Computed values

With SevenNet-0 (machine-learned potential), we obtain for a neutral tin-on-germanium antisite defect (4-fold site) in Ge4 N8 Si1 Sn1 (C2/m) (relative to the pure elements, supercell of 28 atoms) a defect formation energy of 0.58 eV.
With PET-OMat-S (machine-learned potential), we obtain for a neutral zinc-site vacancy in Al1 In1 O4 Zn1 (R3m) (relative to the pure elements, supercell of 49 atoms) a defect formation energy of 5.54 eV.
Calculations on a neutral scandium-site vacancy (site 2 of 2) in ordered Sc0.6In0.4N (R-3m) (relative to the pure elements, supercell of 30 atoms) with DFT-LDA (remark: doubtful: it includes the strain energy of another functional's geometry) yield a defect formation energy of 9.82 eV.
With DFT (PBE), we obtain for a neutral germanium-on-tungsten antisite defect (next to 3 Ge and 7 Si) in Ge1 Si5 W3 (Fmm2) (relative to the pure elements, supercell of 27 atoms) a defect formation energy of 4.45 eV.